Al₅N₂As₂Sb (Cm)
functional: r2SCAN-L
mean density of states in a window of roughly ±0.2 eV centred on E_F: 0.114 states/eV per atom

WCo4NiSi9 (R3m), -3.6% uniaxial strain along [1-100]
functional: r2SCAN
volume per atom: 13 A^3/atom